Computed values

Sc$_{4}$NSe$_{3}$ [Cmmm]; r2SCAN; N(E) within ~0.2 eV of E$_{F}$: 0.409 states/eV per atom
ZrHfLa$_{2}$O$_{7}$ [Cm], under an applied pressure of 5 GPa; HLE17; calculated E$_{gap}$: 2.72 eV
rhombohedral Al4C3 [R-3m], -0.5% uniaxial strain along [1-100]; DSH; calculated E$_{gap}$: 2.27 eV; vs measured: unstrained Al4C3 (R-3m): band gap = 3.0 eV (approximate value)
Ag$_{2}$BeI$_{4}$ [I-42m]; r2SCAN; hole conductivity effective mass (directional harmonic mean): 0.645 m_e
L12 Ni$_{3}$Pt, +1.5% equibiaxial strain in (001); PBEsol; N(E) within ~0.2 eV of E$_{F}$: 1.617 states/eV per atom; average Fermi velocity: 2.567 10⁵ m/s; electron spin polarization in an energy window around E$_{F}$: -63.95 %; largest atomic spin magnetic moment: 0.733 μ_B; ΔE vs. the undeformed cell: 4.661 meV per atom; mean biaxial stress (tension positive): 4.077 GPa
Lu$_{2}$YF$_{3}$Br$_{6}$ [C2/m], under uniaxial strain of +1% in the [001] direction; rVV10; ΔE vs. the undeformed cell: 0.307 meV per atom; uniaxial stress σ (positive in tension): 0.358 GPa
Sr2H3Br [P-3m1]; r2SCAN+D3(BJ); calculated E$_{g}$ (direct): 2.752 eV
InNi$_{2}$Mg [P4/mmm]; PBEsol; room-temperature resistivity: 7.5 μΩ cm
HfAg2Au [I4/mmm]; optB88-vdW (remark: doubtful: it includes the strain energy of another functional's geometry); formation energy per atom: -0.13 eV per atom
SnCa$_{3}$Se$_{4}$ [P4/mmm], under an applied pressure of 0.5 GPa; r2SCAN; cell volume per atom: 26.3 Å³ per atom
In4AlSb5 [I-4m2]; PBEsol; bulk modulus B: 45 GPa
Zn$_{2}$AlIn [P4/mmm]; PBEsol; N(E) within ~0.2 eV of E$_{F}$: 0.328 states/eV per atom; second-order elastic constant C$_{11}$: 80.00 GPa; second-order elastic constant C$_{12}$: 75.19 GPa; second-order elastic constant C$_{13}$: 47.54 GPa; second-order elastic constant C$_{33}$: 109.5 GPa; second-order elastic constant C$_{44}$: -1.11 GPa
BaB$_{2}$HfO$_{6}$ [R-3], under uniaxial strain of -1% in the [11-20] direction; PBEsol; calculated E$_{gap}$: 4.90 eV
Rb2LiRhBr6 [P-3m1]; HSE06; calculated E$_{g}$ (direct): 2.840 eV
ScAuTe$_{2}$ [I-42d]; r2SCAN (remark: without LO-TO splitting); highest phonon wavenumber at q = 0 (without LO–TO splitting): 240 cm⁻¹
Cu3SbS4 [P-43m]; HISS (remark: doubtful); calculated E$_{gap}$: 0.73 eV; vs measured: Cu3SbS4 (famatinite, I-42m): band gap = 0.74 eV (298 K)